Zr₃PtSe₈ (space group P-3m1, #164) (6 GPa) was studied in GFN1-xTB (tight binding) (remark: doubtful: it relaxed to a cell whose proportions differ from the given one's by over 8%), where its density of states within about 0.4 eV of the Fermi level equals 1.218 states/eV per atom.
Within PBEsol, InCu2PSe4 (space group I-42m) (remark: without LO-TO splitting) is found to have a highest zone-center phonon of 232 cm-1.
AuAg₄ (space group I4/m, #87) (5 GPa) was studied in mBEEF, where its density of states within about 0.2 eV of the Fermi level equals 0.248 states/eV per atom.
AsSeCl (space group C2/m, #12) was studied in LDA, where its hole mass (harmonic mean over directions) equals 0.649 m_e, its shear modulus (Hill average) equals 13.07 GPa, its Young's modulus (Hill average) equals 34.21 GPa and its Poisson's ratio (Hill average) equals 0.308.
Be₂SSe (space group I-42d, #122) (+1.6% [100] uniaxial strain) was studied in HSE06, where its computed smallest direct gap equals 3.648 eV.
Mg₂CdSc₆In₃ (space group C2/m, #12) ((100) in-plane biaxial strain of +2.4%) was studied in PBEsol, where its density of states within about 0.4 eV of the Fermi level equals 0.884 states/eV per atom, its energy relative to the unstrained cell equals 6.217 meV/atom and its mean in-plane stress, positive in tension equals 1.284 GPa.
Ag₂TlBiCl₆ (space group R3, #146) ((0001) in-plane biaxial strain of +2%) was studied in HSE06, where its computed band gap equals 4.0 eV.
Within r²SCAN, SrScS₂Cl (space group C2/m, #12) is found to have a density of 2.924 g/cm³, a mean distance to the nearest neighbour of 2.654 Å, a lattice constant a of 13.64 Å, a lattice constant b of 3.834 Å, a lattice constant c of 10.08 Å and a β of the conventional cell of 91.08 °.